compound & system & method & minimum F-W internuclear distance [Å] & Bader charge of the F solute [e] & additional expansion perpendicular to the boundary plane vs. the clean boundary [Å] \\
\hline
F at the Σ3 (112)[1-10] CTB in BCC W & occupying W lattice sites, 2.71 solutes per nm² & r2SCAN & 2.11 & -0.79 & -0.06 \\